{"compound": "Zr₂FeIn", "system": "(110) film, roughly 9 angstroms thick, using the ordered phase's crystallographic axes, outermost indium atoms replaced by aluminum", "method": "PBEsol", "mean distance to the nearest neighbour [Å]": 2.662, "height between the outermost atoms [Å]": 6.593, "distance from a replaced site to the nearest atom of the rest of the film [Å]": 3.005}
{"compound": "Ta2MoSi2", "space_group": "P4/mbm", "system": "(100) surface, 9.8 Å film", "method": "N12", "calculated band gap [eV]": 0.00}
{"compound": "AgIn₅S₄Se₄", "space_group": "P4̄2m", "system": "neutral interstitial Cu, 28-atom supercell, elemental reference states", "method": "r²SCAN+D3(BJ)-ATM", "formation energy [eV]": 0.66}
{"compound": "Ba2Ca7", "space_group": "P-31m", "system": "(10-10) surface, 11.9 Å film", "method": "r²SCAN", "surface energy [J/m2]": 0.47}